{"compound": "clean copper (100) surface", "system": "reaction MoF6 → MoF5* + F*, 1.01 nm² cell, gas at 10 Pa", "method": "transition-state theory on optB88-vdW//r2SCAN+rVV10", "remark": "r2SCAN+rVV10 missed its lab check on sticking probabilities; the product can fall back, so it assumes a further step that takes 1 s", "log10 of the net rate per site in s⁻¹ at 150 °C, ignoring competing reactions": -9.1, "log10 of the net rate per site in s⁻¹ at 250 °C, ignoring competing reactions": -7.4, "log10 of the net rate per site in s⁻¹ at 350 °C, ignoring competing reactions": -7.0, "log10 of the net rate per site in s⁻¹ at 450 °C, ignoring competing reactions": -7.5}
{"compound": "a-SiO2 (4.1 OH/nm²)", "system": "reaction O-H* + Hf(NMe2)4 → O-Hf(NMe2)3* + HNMe2 (Hf(NMe2)4 = tetrakis(dimethylamido)hafnium) at a full inhibitor layer of HCOOH (bound by HCOOH + OH* → CHO2* + H2O; 4.1 per nm²), less one molecule per cell,, 1.45 nm² cell, gas at 10 Pa", "method": "transition-state theory on optB88-vdW//r2SCAN+rVV10", "remark": "not checked against measurements; from a constrained structure, not a true saddle; one patch of a glass that a learned potential made; the slab has a lower form; with estimated vibrations", "log10 of the net rate per site in s⁻¹ at 150 °C, ignoring competing reactions": 4.1, "log10 of the net rate per site in s⁻¹ at 250 °C, ignoring competing reactions": 4.1, "log10 of the net rate per site in s⁻¹ at 350 °C, ignoring competing reactions": 3.5}
{"compound": "clean molybdenum (110) surface", "system": "reaction [C6H5O]* + MoCl5 → Cl* + [C6H5O]MoCl4* at a full inhibitor layer of phenol (bound by phenol → C6H5O* + ½ H2; 2.6 per nm²), 1.54 nm² cell, gas at 10 Pa", "method": "transition-state theory on optB88-vdW//r2SCAN+rVV10", "remark": "not checked against measurements; each molecule is taken to wait as the bound ion; the adsorbed precursor is ionized, so this holds only at about one per cell; the product can fall back, so it assumes a further step that takes 1 s; with estimated vibrations", "log10 of the net rate per site in s⁻¹ at 250 °C, ignoring competing reactions": -9.9, "log10 of the net rate per site in s⁻¹ at 400 °C, ignoring competing reactions": -10.8, "log10 of the net rate per site in s⁻¹ at 550 °C, ignoring competing reactions": -11.4}
{"compound": "bare (100) face of TiN", "system": "reaction Ru(EtCp)2 → C14H17Ru* + H* (by C-H scission, on the surface's metal atoms; Ru(EtCp)2 = bis(ethylcyclopentadienyl)ruthenium) at a full inhibitor layer of 1,3-dimethylimidazol-2-ylidene (bound by IMe → C5H7N2* + ½ H2; 3.4 per nm²), less one molecule per cell,, 1.78 nm² cell, gas at 10 Pa", "method": "transition-state theory on r2SCAN+rVV10", "remark": "not checked against measurements; a higher saddle may lie on the way; an unconfirmed saddle; assumes that the H is carried off; other bonds change too; with estimated vibrations", "log10 of the net rate per site in s⁻¹ at 150 °C, ignoring competing reactions": -11.2, "log10 of the net rate per site in s⁻¹ at 250 °C, ignoring competing reactions": -9.2, "log10 of the net rate per site in s⁻¹ at 350 °C, ignoring competing reactions": -7.9}
{"compound": "a-Al2O3 (7.2 OH/nm²)", "system": "reaction O-H* + MoOCl4 → O-MoOCl3* + HCl at a full inhibitor layer of butylphosphonic acid (bound by BuPO3H2 + OH* → PC4H10O3* + H2O; 5.4 per nm²), less one molecule per cell,, 1.11 nm² cell, gas at 10 Pa", "method": "transition-state theory on optB88-vdW//r2SCAN+rVV10", "remark": "not checked against measurements; from a constrained structure, not a true saddle; one patch of a glass that a learned potential made; the reference layer relaxed to a lower form; the slab has a lower form; the true top may be higher; with estimated vibrations", "log10 of the net rate per site in s⁻¹ at 250 °C, ignoring competing reactions": -9.1, "log10 of the net rate per site in s⁻¹ at 400 °C, ignoring competing reactions": -7.2, "log10 of the net rate per site in s⁻¹ at 550 °C, ignoring competing reactions": -6.0}
{"compound": "hydroxylated monoclinic ZrO2(-111), with 4.5 bridging OH per nm²", "system": "reaction O-H* + Ru(EtCp)2 → O-Ru(EtCp)* + EtCpH (Ru(EtCp)2 = bis(ethylcyclopentadienyl)ruthenium) at a full inhibitor layer of acetic acid (bound by AcOH + OH* → C2H3O2* + H2O; 4.5 per nm²), less one molecule per cell,, 1.33 nm² cell, gas at 10 Pa", "method": "transition-state theory on r2SCAN+rVV10", "remark": "not checked against measurements; with estimated vibrations", "log10 of the net rate per site in s⁻¹ at 150 °C, ignoring competing reactions": -25.1, "log10 of the net rate per site in s⁻¹ at 250 °C, ignoring competing reactions": -20.7, "log10 of the net rate per site in s⁻¹ at 350 °C, ignoring competing reactions": -17.6}
{"compound": "disordered RuO2/Ru(0001) with 3.8 OH nm⁻², a stand-in for ruthenium's native oxide", "system": "reaction [C4H12NSi]* + Ru(tmm)(CO)3 → [C4H12NSi]Ru(tmm)(CO)2* + CO (Ru(tmm)(CO)3 = tricarbonyl(trimethylenemethane)ruthenium) at a full inhibitor layer of bis(dimethylamino)dimethylsilane (bound by SiMe2(NMe2)2 + H* → SiC4H12N* + C2H7N; 1.9 per nm²), less one molecule per cell,, 1.57 nm² cell, gas at 10 Pa", "method": "transition-state theory on rev-vdW-DF2//r2SCAN+rVV10", "remark": "not checked against measurements; an unconfirmed saddle; its electronic state is in doubt; one patch of a glass that a learned potential made; the separated products may be too high; with estimated vibrations", "log10 of the net rate per site in s⁻¹ at 150 °C, ignoring competing reactions": -17.5, "log10 of the net rate per site in s⁻¹ at 250 °C, ignoring competing reactions": -14.4, "log10 of the net rate per site in s⁻¹ at 350 °C, ignoring competing reactions": -12.3}
{"compound": "H/Si(110) (1 H on each first-layer Si)", "system": "reaction B2H6 → B2H5* + H* (opening one of the surface's Si-Si bonds), 1.25 nm² cell, gas at 10 Pa", "method": "transition-state theory on HSE06-D3(BJ)//r2SCAN+rVV10", "remark": "r2SCAN+rVV10 missed its lab check on sticking probabilities; with estimated vibrations", "log10 of the net rate per site in s⁻¹ at 150 °C, ignoring competing reactions": -27.9, "log10 of the net rate per site in s⁻¹ at 250 °C, ignoring competing reactions": -22.2, "log10 of the net rate per site in s⁻¹ at 350 °C, ignoring competing reactions": -18.4, "log10 of the net rate per site in s⁻¹ at 450 °C, ignoring competing reactions": -15.7}